{"formula": "ThTeS", "sg": "#62", "xc": "HSE06 under pressure (with r2SCAN+rVV10's cells and pressures)", "dE_g/d ln V of the lowest direct gap (HSE06) [eV]": 3.97}